Simulation summary

Q: What does optB88-vdW//rev-vdW-DF2 give for dissociation of adsorbed Ru(CH₃) into Ru* and CH₃* on Ru(0001) (remark: this method puts whole depositions too far uphill)?
A: The ΔE of reaction with adsorbates at infinite separation is 0.01 eV.

Task: estimate the RPBE//r²SCAN+rVV10 result for the reaction HfCp2Cl2 → Hf(C5H5)2Cl* + Cl* (HfCp2Cl2 = dichlorobis(cyclopentadienyl)hafnium) on bare Mo(110) surface (1.12 nm² surface unit cell) (remark: not checked against measurements).
Answer: ΔE_rxn (separated reactants → adsorbed products) 0.15 eV